First-principles data

According to DFT (PBEsol), GeNi$_3$Se$_4$ (space group #121) has a C$_{33}$ of 106.2 GPa, a C$_{44}$ of 25.09 GPa, a Poisson's ratio (Voigt–Reuss–Hill average) of 0.399, a longitudinal acoustic velocity (polycrystalline average) of 4.279 km s⁻¹, a speed of sound (shear waves, polycrystal) of 1.757 km s⁻¹ and a Θ$_D$ (elastic) of 220.4 K.
According to DFT (PBEsol), HfTa2Ge2 (space group P4/mbm) has a C$_{33}$ of 292.9 GPa, a C$_{44}$ of 122.2 GPa, a Poisson's ratio (Voigt–Reuss–Hill average) of 0.257, a longitudinal acoustic velocity (polycrystalline average) of 4.937 km s⁻¹, a speed of sound (shear waves, polycrystal) of 2.825 km s⁻¹ and a Θ$_D$ (elastic) of 364.8 K.
At the DFT (PBEsol) level, AuGaPd$_2$Sc$_4$ (space group #166) shows a C$_{33}$ of 173.5 GPa, a C$_{44}$ of 36.11 GPa, a Poisson's ratio (Voigt–Reuss–Hill average) of 0.345, a longitudinal acoustic velocity (polycrystalline average) of 4.645 km s⁻¹, a speed of sound (shear waves, polycrystal) of 2.261 km s⁻¹ and a Θ$_D$ (elastic) of 288.2 K.
According to rVV10, AgSb$_2$Te$_4$ (space group #166) has a C$_{33}$ of 52.07 GPa, a C$_{44}$ of 14.19 GPa and a Poisson's ratio (Voigt–Reuss–Hill average) of 0.359.
According to DFT (PBEsol), Cu$_2$MgPd$_3$ (space group #164) has a C$_{33}$ of 274.1 GPa, a C$_{44}$ of 48.26 GPa, a Poisson's ratio (Voigt–Reuss–Hill average) of 0.341, a longitudinal acoustic velocity (polycrystalline average) of 4.891 km s⁻¹, a speed of sound (shear waves, polycrystal) of 2.405 km s⁻¹ and a Θ$_D$ (elastic) of 336.7 K.
According to r2SCAN meta-GGA, Mn$_7$Zr$_6$ (space group #166) has a C$_{33}$ of 248.6 GPa, a C$_{44}$ of 17.19 GPa, a Poisson's ratio (Voigt–Reuss–Hill average) of 0.446, a longitudinal acoustic velocity (polycrystalline average) of 5.028 km s⁻¹, a speed of sound (shear waves, polycrystal) of 1.572 km s⁻¹ and a Θ$_D$ (elastic) of 213.4 K.
According to DFT (PBEsol), Ni$_6$Sc$_2$Si (space group #164) has a C$_{33}$ of 254.7 GPa, a C$_{44}$ of 26.51 GPa, a Poisson's ratio (Voigt–Reuss–Hill average) of 0.386, a longitudinal acoustic velocity (polycrystalline average) of 5.761 km s⁻¹, a speed of sound (shear waves, polycrystal) of 2.482 km s⁻¹ and a Θ$_D$ (elastic) of 358.3 K.
At the DFT (PBEsol) level, Ti2Nb2C3N (space group R-3m) shows a C$_{33}$ of 532.7 GPa, a C$_{44}$ of 224.8 GPa, a Poisson's ratio (Voigt–Reuss–Hill average) of 0.219, a longitudinal acoustic velocity (polycrystalline average) of 9.286 km s⁻¹, a speed of sound (shear waves, polycrystal) of 5.570 km s⁻¹ and a Θ$_D$ (elastic) of 842.2 K.
According to DFT (PBEsol), Ga$_4$LaNiRu$_2$ (space group #166) has a C$_{33}$ of 159.2 GPa, a C$_{44}$ of 58.50 GPa, a Poisson's ratio (Voigt–Reuss–Hill average) of 0.314, a longitudinal acoustic velocity (polycrystalline average) of 4.799 km s⁻¹, a speed of sound (shear waves, polycrystal) of 2.499 km s⁻¹ and a Θ$_D$ (elastic) of 326.6 K.
At the DFT (PBEsol) level, AgNRhSr$_2$ (space group #123) shows a C$_{33}$ of 295.6 GPa, a C$_{44}$ of 26.12 GPa, a Poisson's ratio (Voigt–Reuss–Hill average) of 0.278, a longitudinal acoustic velocity (polycrystalline average) of 4.423 km s⁻¹, a speed of sound (shear waves, polycrystal) of 2.451 km s⁻¹ and a Θ$_D$ (elastic) of 292.2 K.
At the GAM level, HgSb$_4$Sn$_2$Zn (space group #82) shows a C$_{33}$ of 47.79 GPa, a C$_{44}$ of 23.32 GPa and a Poisson's ratio (Voigt–Reuss–Hill average) of 0.253.
According to DFT (PBEsol), F$_6$SrTi (space group #166) has a C$_{33}$ of 119.9 GPa, a C$_{44}$ of 18.38 GPa, a Poisson's ratio (Voigt–Reuss–Hill average) of 0.386, a longitudinal acoustic velocity (polycrystalline average) of 4.557 km s⁻¹, a speed of sound (shear waves, polycrystal) of 1.966 km s⁻¹ and a Θ$_D$ (elastic) of 282.2 K.
At the DFT (PBEsol) level, MgRh2Zn2 (space group P4/mbm) shows a C$_{33}$ of 232.2 GPa, a C$_{44}$ of 85.24 GPa, a Poisson's ratio (Voigt–Reuss–Hill average) of 0.332, a longitudinal acoustic velocity (polycrystalline average) of 5.172 km s⁻¹, a speed of sound (shear waves, polycrystal) of 2.595 km s⁻¹ and a Θ$_D$ (elastic) of 356.2 K.
According to DFT (PBEsol), Ti2V2Mn (space group I4/mmm) has a C$_{33}$ of 266.8 GPa, a C$_{44}$ of 10.78 GPa and a Poisson's ratio (Voigt–Reuss–Hill average) of 0.404.
At the DFT (PBEsol) level, Ag$_3$GeMg$_4$ (space group #166) shows a C$_{33}$ of 121.6 GPa, a C$_{44}$ of 20.99 GPa, a Poisson's ratio (Voigt–Reuss–Hill average) of 0.354, a longitudinal acoustic velocity (polycrystalline average) of 4.131 km s⁻¹, a speed of sound (shear waves, polycrystal) of 1.962 km s⁻¹ and a Θ$_D$ (elastic) of 250.9 K.
At the DFT (PBEsol) level, B$_3$Ir$_2$ (space group #194) shows a C$_{33}$ of 821.0 GPa, a C$_{44}$ of 130.5 GPa, a Poisson's ratio (Voigt–Reuss–Hill average) of 0.329, a longitudinal acoustic velocity (polycrystalline average) of 5.810 km s⁻¹, a speed of sound (shear waves, polycrystal) of 2.934 km s⁻¹ and a Θ$_D$ (elastic) of 454.1 K.